First-principles data

When Li2ZnGa2O5 (Cmc21) is calculated with HSE06, the computed smallest direct gap is 4.09 eV and the mass density is 4.54 g/cm3.
We ran r2SCAN with independent particles and HSE06's gap, where absorption reaches 1 per μm on rock-salt caesium hydride and found that its absorption onset (α = 1 μm⁻¹) is 3.27 eV.
When Ta5Re4Ni (P4/m) is calculated with r2SCAN, the enthalpy of formation is -0.40 eV per atom.
We ran r2SCAN on Pd2PtCd2In (Pmc21) and found that its enthalpy of formation is -0.48 eV per atom.
We ran r2SCAN on Sc6TeO12 (R-3) and found that its mass density is 4.54 g/cm3, its signed distance to the hull of all other phases (positive above) is -23 meV per atom and its cohesive energy Ec is 6.51 eV per atom.
When MgHfCo4 (F-43m) is calculated with r2SCAN, the mean atomic volume is 13.3 Å³/atom.
When LiCd2 (Immm) is calculated with r2SCAN, the incompressibility is 41 GPa.
We ran r2SCAN on HgInO2 (R-3m) and found that its enthalpy of formation is -1.11 eV per atom.
We ran r2SCAN on a CaCd3Ti2Sn2O12(001) slab (P1) and found that its specific surface energy is 1.21 J m-2.
When BaLu2O4 (Cmcm) is calculated with HSE06, the computed smallest direct gap is 4.43 eV.
We ran HSE06+D3 on (SF3)(BF4) (trifluorosulfonium tetrafluoroborate) (I-4) and found that its computed smallest direct gap is 7.72 eV, its mass density is 1.86 g/cm3 and its signed distance to the hull of all other phases (positive above) is 18 meV per atom.
We ran r2SCAN on a HfSnO4(012) slab (P21212) and found that its specific surface energy is 1.60 J m-2.
We ran r2SCAN+rVV10 on CsCuAl2Te4 (Ama2) and found that its mass density is 4.80 g/cm3 and its cohesive energy Ec is 3.48 eV per atom.
We ran r2SCANh on La2Bi4O9 (C2) and found that its computed smallest direct gap is 2.69 eV, its computed energy gap including spin-orbit interaction is 2.51 eV, its mass density is 8.29 g/cm3 and its signed distance to the hull of all other phases (positive above) is 69 meV per atom.
We ran r2SCAN on LiVRuGe (F-43m) and found that its computed energy gap is 0.43 eV.
When Ni4Ta2O9 (P-3c1) is calculated with r2SCAN, the largest atomic magnetic moment is 1.64 μ_B, the net magnetization is 0.00 T and the energy of the lowest non-ferromagnetic order relative to the ferromagnetic state is -13 meV per magnetic atom.
When CoMnIn2O6 (R3) is calculated with r2SCAN+U, the total magnetic moment per atom is 0.60 μB per atom.
When Ti5Ge2Si (I4/mcm) (spin-orbit: if heavy) is calculated with r2SCAN, the phonon-limited resistivity at 300 K along the most conductive direction (r2SCAN, with any spin-orbit correction) is 31.88 μΩ·cm, the ratio of worst-direction to best-direction resistivity in r2SCAN, after any SOC correction is 3.78, the Ziman resistivity ρe-ph at T = 77 K (r²SCAN plus SOC correction, if any) is 7.32 μΩ·cm, the phonon-limited TCR at 300 K (r2SCAN, including any SOC correction) is 0.383 % per K, the electron transport relaxation time τtr at 300 K (Drude model, r2SCAN, incl. any SOC correction) is 13.0 fs and the ωp (r2SCAN + SOC correction, if any) is 2.46 eV.
We ran GW (G0W0 from r2SCAN) on Ca2OCl2 (Ibam) and found that its computed energy gap is 6.65 eV.
We ran r2SCAN on NiBe7 (Fm-3m) (spin-orbit: if heavy) and found that its ωln is 38.7 meV, its clean-limit λL (r2SCAN, SOC-corrected where applicable) is 32 nm, its ξ_clean (r²SCAN, incl. spin-orbit coupling correction, if any) is 1124 nm and its λep⟨(ħω)²⟩ in r²SCAN, including any correction for spin–orbit coupling is 1050 meV².
We ran r2SCAN on SbBO4 (I41/amd) and found that its total magnetic moment per atom is 0.00 μB per atom.
We ran r2SCAN on SrSbSe2F (Pca21) and found that its optical dielectric constant calculated with r2SCAN is 8.71.
We ran r2SCAN, with independent particles on SrOs2RhIrB4 (P2) and found that its film extinction coefficient at 365 nm is 2.43 and its n (film, λ = 365 nm) is 3.20.
When HfSnSe3 (Pnma) is calculated with r2SCAN+rVV10, the enthalpy of formation is -1.12 eV per atom.